DFT results

LAK on r2SCAN geometries predicts that a Ga atom (bonded to 5 O; 2.94 Å from the defect) at an O vacancy with one H 2.3 Å away (charge -1; as H on metal; the missing O was bonded to 3 Ga; the metals nearest to the vacant site are Ga at 1.0 Å, Ga at 1.7 Å, Ga at 3.0 Å, Ga at 3.5 Å and Ga at 3.6 Å) in amorphous Ga₂O₃ (a-Ga₂O₃) (remark: such values missed their lab check; a learned potential made the glass; metals trap two of the electrons; includes a lasting rearrangement of the glass) has a ⁷¹Ga quadrupole coupling C_Q (eQV_zz/h) of -8.3 MHz.
LAK on r2SCAN geometries predicts that a Ga atom (bonded to 4 O at 1.79 to 1.92 Å) (the higher in coupling of 2 such) in amorphous oxide of Ga and Zn in the atomic ratio 2:1 (undefected host, quenched structure no. 7) (remark: such values missed their lab check; a learned potential made the glass; the sign means little, as η is near 1) has a ⁷¹Ga quadrupole coupling C_Q (eQV_zz/h) of -20.2 MHz.
HSE06 on r2SCAN geometries predicts that a Ga atom (bonded to 4 O; 3.47 Å from the defect) at an O vacancy (charge +2; the missing O was bonded to 2 Ga and 1 Zn; nearest metals Ga at 1.6 Å, Ga at 2.4 Å, Zn at 2.7 Å, Ga at 3.0 Å and Ga at 3.5 Å) in amorphous InGaZnO_x (In/Ga/Zn molar ratio 1/4/1) (remark: such values missed their lab check; a learned potential made the glass; includes a lasting rearrangement of the glass) has a ⁷¹Ga quadrupole coupling C_Q (eQV_zz/h) of -16.2 MHz.
DFT-r2SCAN gives a Ga atom (bonded to 5 O; to 6 O without the defect; 3.93 Å from the defect) at an O vacancy (charge 0; the missing O was bonded to 1 Ga and 2 Zn; nearest metals Ga at 1.5 Å, Zn at 1.6 Å, Zn at 2.5 Å, Ga at 3.2 Å and Ga at 3.5 Å) in amorphous Ga-Zn oxide (Ga:Zn = 5:1) (remark: such values missed their lab check; a learned potential made the glass) a ⁷¹Ga quadrupole coupling C_Q (eQV_zz/h) of -21.0 MHz and an asymmetry parameter of the nuclear quadrupole interaction of 0.35.
HSE06 on r2SCAN geometries gives a Ga atom (neighbours O at 1.85, 1.85 and 1.85 Å; H at 1.59 Å; nearest metal Ga at 2.96 Å; 1.59 Å from the defect) at interstitial H (charge -1; as H on metal; nearest metals Ga at 1.6 Å, In at 2.3 Å, Ga at 3.0 Å, In at 3.1 Å and Ga at 3.2 Å) in amorphous In-Ga oxide (In:Ga = 1:5) (remark: such values missed their lab check; a learned potential made the glass; usually not the lowest form at this charge) a ⁷¹Ga quadrupole coupling C_Q (eQV_zz/h) of -7.5 MHz and an asymmetry parameter of the nuclear quadrupole interaction of 0.73.
DFT-r2SCAN gives a Ga atom (bonded to 4 O; 3.04 Å from the defect) at interstitial H (charge -1; as H on metal; nearest metals Ga at 1.5 Å, Ga at 2.8 Å, Ga at 3.0 Å, Ga at 3.3 Å and In at 3.4 Å) in amorphous oxide of In and Ga in the atomic ratio 1:2 (remark: such values missed their lab check; a learned potential made the glass; usually not the lowest form at this charge; the sign means little, as η is near 1) a ⁷¹Ga quadrupole coupling C_Q (eQV_zz/h) of 20.2 MHz and an asymmetry parameter of the nuclear quadrupole interaction of 0.95.